Task: estimate the LC-ωPBE-D3(BJ)/SMD//B3LYP-D4 result for the aqueous cleavage of the Si-O bond of Si(C3H7)(OH)2-OSiH3 (a cluster model of a low-k film or a silane's monolayer) by OH⁻ (3 additional explicit H₂O, etchant at 1 mol L⁻¹, associative reaction path) (remark: this method missed its lab check).
Answer: Gibbs energy of the reactant complex relative to the separated reactants (25 °C) -8.1 kJ/mol, Gibbs energy of the first transition state relative to the separated reactants (Si-O forms, 25 °C) 58.6 kJ/mol, Gibbs energy of the intermediate relative to the separated reactants (adduct, 25 °C) 40.7 kJ/mol, Gibbs energy of the second transition state relative to the separated reactants (Si-O breaks, 25 °C) 48.3 kJ/mol and Gibbs energy of the product complex relative to the separated reactants (25 °C) -0.5 kJ/mol